Computed values

| crystal | symmetry | theory | remark | highest polar longitudinal frequency [cm-1] |
|---|---|---|---|---|
| HoN | Fm-3m | r2SCAN meta-GGA | - | 534 |
| CaCrF$_7$Sr | No. 62 | r²SCAN+U and HSE06 | - | 636 |
| Br$_3$CaIn | No. 63 | r²SCAN and r²SCAN+rVV10 | - | 248 |
| Au$_2$BaS$_4$Si | No. 23 | r²SCAN and r²SCAN+rVV10 | - | 520 |
| GeIrMnTi | No. 216 | r2SCAN meta-GGA | - | 346 |
| iron(II) dithionate (FeS$_2$O$_6$) | No. 2 | r²SCAN+U and HSE06 | - | 1282 |
| Ba(OH)I | Pnma | r²SCAN and r²SCAN+rVV10 | - | 3762 |
| MnNa$_5$O$_4$ | No. 31 | r²SCAN+U and HSE06 | - | 634 |
| CoCuGeS$_4$ | No. 74 | r2SCAN meta-GGA | - | 417 |
| SrZnAsF | P4/nmm | r2SCAN meta-GGA | - | 373 |
| C$_5$H$_9$LuN$_2$O$_8$ | No. 20 | r²SCAN and r²SCAN+rVV10 | - | 3476 |
| KHg(CN)2I | Cmcm | r²SCAN and r²SCAN+rVV10 | - | 2238 |
| BaF$_7$FeMn | No. 14 | r²SCAN+U and HSE06 | - | 563 |
| AgErO$_8$W$_2$ | No. 12 | r2SCAN meta-GGA | - | 962 |
| Cs$_2$Ni$_3$Se$_4$ | No. 69 | r²SCAN and r²SCAN+rVV10 | - | 302 |
| B$_6$Ba$_7$O$_{18}$Zr | No. 148 | r2SCAN meta-GGA | - | 1350 |
| HgO | P3221 | r²SCAN and r²SCAN+rVV10 | - | 641 |
| strontium metaborate (SrB$_2$O$_4$) | No. 60 | r2SCAN meta-GGA | - | 1586 |
| BaF$_5$Ni | No. 19 | r²SCAN+U and HSE06 | - | 656 |
| zinc oxysulfate (Zn$_3$O(SO$_4$)$_2$) | No. 11 | r2SCAN meta-GGA | has imaginary modes | 1301 |
| silver(I) tetrafluoroborate (AgBF$_4$) | No. 62 | r2SCAN meta-GGA | - | 1174 |
| AgBi$_2$O$_6$V | No. 146 | r2SCAN meta-GGA | - | 740 |
| delafossite CuAlO2 | R-3m | r2SCAN meta-GGA | - | 881 |
| hexagonal gallium(II) telluride | - | r²SCAN and r²SCAN+rVV10 | - | 203 |